DFT results

- Hf4VCrN4 [Cm]: v2-sregTM density of states within about 0.2 eV of the Fermi energy 0.418 states/eV per atom
- Sn2Se3Te [P3m1]: rev-vdW-DF2 density of states within about 0.2 eV of the Fermi energy 0.523 states/eV per atom
- Sn3S [Pmm2], +2% biaxial strain in the (001) plane: SCAN (remark: doubtful: the k-mesh, or the interpolation on it, may be too coarse) density of states within about 0.2 eV of the Fermi energy 0.370 states/eV per atom, mean Fermi velocity ⟨vF⟩ 8.029 10⁵ m/s
- VCrB2 [Amm2]: r2SCAN density of states within about 0.2 eV of the Fermi energy 0.522 states/eV per atom, mean Fermi velocity ⟨vF⟩ 3.620 10⁵ m/s
- Co3Si [Cmcm]: LDA density of states within about 0.2 eV of the Fermi energy 0.594 states/eV per atom, DOS spin polarization near EF -25.82 %, max. atomic spin moment ms 1.609 Bohr magnetons
- CoNi4Al5 [P3m1], at 2 GPa: HSE06 density of states within about 0.2 eV of the Fermi energy 0.305 states/eV per atom, DOS spin polarization near EF -16.68 %, max. atomic spin moment ms 1.806 Bohr magnetons
- Nb8Pd [Fmmm]: PBEsol density of states within about 0.2 eV of the Fermi energy 0.922 states/eV per atom, Voigt–Reuss–Hill shear modulus 58.79 GPa, Hill-averaged Young's modulus 159.9 GPa, Poisson's ratio (Hill) 0.360, longitudinal acoustic velocity (polycrystalline average) 5.431 km/s, transverse elastic wave velocity in the polycrystal 2.537 km/s
- Au6In2Sn [C2/m]: LDA density of states within about 0.2 eV of the Fermi energy 0.308 states/eV per atom
- GeSbTe3 [R3m]: r2SCAN+rVV10 density of states within about 0.2 eV of the Fermi energy 0.466 states/eV per atom
- Fe3Sn [P63/mmc], +1% biaxial strain in the (10-10) plane, other dimensions held: r2SCAN density of states within about 0.2 eV of the Fermi energy 0.513 states/eV per atom, DOS spin polarization near EF -32.38 %, max. atomic spin moment ms 2.816 Bohr magnetons; vs lab value: unstrained Fe3Sn (D0_19, P63/mmc): ordered moment 2.27 μB (for Fe, 77 K)
- La2LuAg [I4/mmm]: HSE06 density of states within about 0.2 eV of the Fermi energy 0.754 states/eV per atom
- Hf2FeN [R-3m]: PBEsol+SOC density of states within about 0.2 eV of the Fermi energy 0.505 states/eV per atom, max. atomic spin moment ms 1.376 Bohr magnetons, magnitude of the largest atomic orbital magnetic moment 0.062 Bohr magnetons
- Zr4FeNiAs2 [Pm]: HSE06 density of states within about 0.2 eV of the Fermi energy 0.529 states/eV per atom
- Ti5In2 [C2/m]: PBEsol density of states within about 0.2 eV of the Fermi energy 1.054 states/eV per atom
- rock-salt ZnSe: r2SCAN+D3(BJ) density of states within about 0.2 eV of the Fermi energy 0.268 states/eV per atom, mean Fermi velocity ⟨vF⟩ 4.251 10⁵ m/s, total energy with respect to the R-3m structure 132.9 meV per atom
- PdGe3 [Pmmn]: r2SCAN (remark: doubtful) density of states within about 0.2 eV of the Fermi energy 0.360 states/eV per atom
- Zr2GaB [R-3m], (11-20) in-plane biaxial strain of +1%, no out-of-plane cell relaxation: PBEsol density of states within about 0.2 eV of the Fermi energy 0.498 states/eV per atom, mean Fermi velocity ⟨vF⟩ 4.349 10⁵ m/s, strain energy Es 2.843 meV per atom, mean in-plane stress (negative in compression) 2.592 GPa
- SrIn [Cmcm]: HSE06 density of states within about 0.2 eV of the Fermi energy 0.443 states/eV per atom, mean Fermi velocity ⟨vF⟩ 5.796 10⁵ m/s, Voigt–Reuss–Hill shear modulus 19.04 GPa, Hill-averaged Young's modulus 46.39 GPa, total energy with respect to the R-3m structure -102.0 meV per atom, Poisson's ratio (Hill) 0.218
- TiNbNi2Zn2 [P-3m1]: LDA density of states within about 0.2 eV of the Fermi energy 0.479 states/eV per atom
- Y2Ni4In3 [P-3m1], at the lattice parameters of Y2Pd4In3: HSE12 density of states within about 0.2 eV of the Fermi energy 0.350 states/eV per atom
- Y4SnTe4 [C2/m], biaxial ε∥ = -1.5%, (100) plane: PBEsol density of states within about 0.2 eV of the Fermi energy 0.174 states/eV per atom, strain energy Es 3.528 meV per atom, mean in-plane stress (negative in compression) -1.133 GPa
- Nb3Co4Al [P4/mmm]: LDA (VWN) density of states within about 0.2 eV of the Fermi energy 0.673 states/eV per atom
- TaPt2Ni [I4/mmm]: r2SCAN density of states within about 0.2 eV of the Fermi energy 0.404 states/eV per atom, mean Fermi velocity ⟨vF⟩ 5.029 10⁵ m/s
- FeIrPtGa [F-43m]: HSE12s density of states within about 0.2 eV of the Fermi energy 0.601 states/eV per atom, DOS spin polarization near EF -53.82 %, max. atomic spin moment ms 3.827 Bohr magnetons